Computed values

[DFT-r2SCAN] La2CuN3 [Immm], +2.4% biaxial strain in the (100) plane, other dimensions held: mean distance to the nearest neighbour = 2.192 Å, shortest distance from Cu to its first shell of neighbours = 2.009 Å, longest distance from Cu to its first shell of neighbours = 2.012 Å
[DFT-PBEsol] Ag1 Li1 P2 Sr2 [P-6m2], fixed LiBa2AgP2 cell: mean distance to the nearest neighbour = 2.839 Å, mean distance from the Sr site to its 12 nearest neighbours = 3.375 Å
[DFT-r2SCAN] Ag5 As1 Sc1 [P4/mmm], (001)-plane biaxial strain: +2%, cell clamped out of plane: mean distance to the nearest neighbour = 2.814 Å, shortest distance from Sc to its first shell of neighbours = 2.966 Å, longest distance from Sc to its first shell of neighbours = 3.086 Å
[DFT-r2SCAN] In2 O4 Yb1 [C2/m], [0001]–[1-100] shear strain: +1.5%: mean distance to the nearest neighbour = 2.084 Å, shortest distance from O to its first shell of neighbours = 1.988 Å, longest distance from O to its first shell of neighbours = 2.302 Å